| compound | space group | functional | distance to the next valence band [eV] |
|---|---|---|---|
| Cl2HSm | R3m | r²SCAN+rVV10 | 1.36 |
| BaF8La2 | C2/m | r2SCAN | 0.23 |
| 6H-rubidium magnesium trifluoride | - | r2SCAN | 0.00 |
| ClIORb4 | Cmcm | r²SCAN+rVV10 | 0.00 |
| C2H8N4O3 | P21/c | r²SCAN+rVV10 | 0.00 |
| C10H19Cl2N5O2 | P21 | r²SCAN+rVV10 | 0.00 |
| C16H14N4NiO6S4 | P-1 | r²SCAN+rVV10 | 0.04 |
| F2I4Rb2Ti | C2/m | r²SCAN+rVV10 | 0.22 |
| Cd(C2H6OS)2(SCN)2 | P-1 | r²SCAN+rVV10 | 0.02 |
| K3Mg2HgF9 | P-3m1 | r2SCAN | 0.00 |
| Na2LiAlH6 | R-3 | r2SCAN | 1.90 |
| Li2O4SrTi | P3121 | r2SCAN | 0.00 |
| Na4BiH | C2/m | r²SCAN+rVV10 | 0.13 |
| AgF6GaK2 | Fm-3m | r2SCAN | 0.00 |
| AsH2K | Pmmn | r2SCAN | 0.58 |
| C28H28CdCl2N8 | P-1 | r²SCAN+rVV10 | 0.11 |
| BeBr4CsK | P21/m | r²SCAN+rVV10 | 0.00 |
| La2LuO7Sb | Imma | r2SCAN | 0.32 |
| Ba2BrO2SSb | P21/m | r²SCAN+rVV10 | 0.06 |
| C12H10Cl2N2O4Pd | P-1 | r²SCAN+rVV10 | 0.44 |
| Bi2ErK3Te6 | C2/m | r²SCAN+rVV10 | 0.02 |
| C11H20N2O | P21 | r²SCAN+rVV10 | 0.00 |
| Li2Se4SnSr | I-42m | r²SCAN+rVV10 | 0.44 |
| Rb2Zn3SiP4 | C222 | r2SCAN | 0.01 |
| C12H11N5O2S | Pc | r²SCAN+rVV10 | 0.07 |
| F7KSc2 | Cmmm | r2SCAN | 0.00 |
| BaGa2Sb2 | Pnma | r²SCAN+rVV10 | 0.00 |
| MoNa2O8PY | Ibca | r2SCAN | 0.00 |
| Sr3MoN4 | C2/c | r2SCAN | 0.00 |
| GeSe3Sr2 | C2/c | r²SCAN+rVV10 | 0.00 |
| F6GaKPb | P312 | r2SCAN | 1.42 |
| Bi4O11V2 | P-1 | r2SCAN | 0.14 |